Mg4HfSiO8 [C2/m, #12]
functional: r2SCAN
average electron effective mass: 0.44 mₑ

Pb2ZrTiO6 [P4/mmm]
functional: PBEsol
remark: doubtful
average electron effective mass: 0.75 mₑ

Ge3Hf3N8 [P-6], -3% biaxial strain in the (0001) plane
functional: PBE
average electron effective mass: 0.31 mₑ

rock-salt calcium monoselenide, under uniaxial strain of +1.5% in the [110] direction
functional: SCAN
remark: doubtful
average electron effective mass: 0.40 mₑ